Compound, Symmetry, Method, Lowest optical phonon at the zone centre (negative if imaginary) [cm⁻¹]
InGa₂Al₃Sb₆, P31m, PET-MAD-S 1.6 (machine-learned potential), 45.14
InGa₅P₃As₃, P3m1, GFN1-xTB (tight binding), 29.88